First-principles data

Within r2SCAN+U+rVV10, Ta2VF12 in P-1 is found to have a Curie–Weiss temperature of 0.31 K.

VInMgS₄ in No. 74 was studied in r2SCAN, where its separation of the two highest valence bands in the VBM spin channel equals 0.00 eV.

Au₂AgPd in No. 123 was studied in r2SCAN, where its formation energy per atom equals -0.12 eV/atom.

MnLi₄Cl₆F in No. 119 was studied in HSE06, where its highest Mn on-site moment magnitude within atom-centered spheres equals 3.77 Bohr magnetons.

Ba₈As₅O in No. 82 was studied in r2SCAN+rVV10, where its closest Ba–O contact distance equals 2.83 Å and its closest Ba–As contact distance equals 3.20 Å.

The 121Sb Mössbauer spectrum of AgSn2Sb in R-3m was studied in r2SCAN+rVV10, where its Sb Mössbauer isomer shift with respect to InSb equals -1.36 mm/s, its quadrupole coupling eQV_zz at the Sb site equals -2.04 mm/s, its principal EFG component Vzz at the Sb site equals 4.65 ×10²¹ V/m² and its EFG asymmetry parameter η at the Sb site equals 0.00.

MnAg₃O₄ in No. 15 was studied in r2SCAN+U, where its effective DOS Nv (T = 300 K) equals 8.1e+19 cm^-3, its separation of the two highest valence bands in the VBM spin channel equals 0.24 eV and its energy offset to the valence-band maximum of the other spin channel equals 0.32 eV.

Within r2SCAN, RuRh6Pt5 in Immm is found to have a number of electrons in occupied 4d states per Ru atom of 7.1, an occupied Ru 4d band center relative to the Fermi level of -3.18 eV, a number of electrons in occupied 4d states per Rh atom of 8.2, an occupied Rh 4d band center relative to the Fermi level of -2.95 eV, a number of electrons in occupied 5d states per Pt atom of 8.8 and an occupied Pt 5d band center relative to the Fermi level of -3.96 eV.

GaAg₂Mg₃ in No. 123 was studied in r2SCAN, where its principal EFG component Vzz at the Ag site equals 0.22 ×10²¹ V/m², its EFG asymmetry parameter η at the Ag site equals 0.00, its principal EFG component Vzz at the Ga site equals -1.32 ×10²¹ V/m², its EFG asymmetry parameter η at the Ga site equals 0.00, its magnitude of e²qQ/h at the Ga site equals 5.45 MHz and its highest nuclear quadrupole resonance frequency of gallium equals 2.73 MHz.

Within r2SCAN, Mg16AuZn12 in Cm is found to have an atomic volume of 18.0 Å^3/atom.

Within r2SCAN, Co₃Fe in No. 221 is found to have a reflectance trough wavelength of 400 nm and a dip reflectance of 51 %.

Mn₅Ge in No. 65 was studied in r2SCAN, where its on-site magnetic moment m_Ge equals -0.05 Bohr magnetons.